Calculated properties

When Sc substituting for Hf (site 2 of 3) in Hf3TaAl2C2 (P3m1) (1 in 12) is calculated with r2SCAN+SOC, the DOS within ~0.4 eV of E_F is 0.325 states/eV per atom.
When a neutral Ir interstitial in Y4RuIr2 (R-3m) (supercell of 28 atoms) is calculated with HSE, the DOS within ~0.4 eV of E_F is 0.366 states/eV per atom.
We ran HSE12s on the neutral Sr vacancy in Sr2CaAg2Al7 (C2/m) (supercell of 36 atoms) and found that its DOS within ~0.4 eV of E_F is 0.366 states/eV per atom.
We ran GAM on Hf2Zr3Se7Te3 (P1) and found that its DOS within ~0.4 eV of E_F is 0.209 states/eV per atom.